Calculated properties

Calculations on seleninyl fluoride [P1, no. 1] (at 2 GPa) with rVV10 yield a lowest zone-center optical phonon frequency (negative if imaginary) of 128.2 cm^-1.